DFT results

MoSi$_{2}$(001) surface in Pnma, 16.7 Å thick; r2SCAN+SOC; workfunction: 3.68 eV [experimental value: MoSi2 (I4/mmm): work function = 4.73 eV]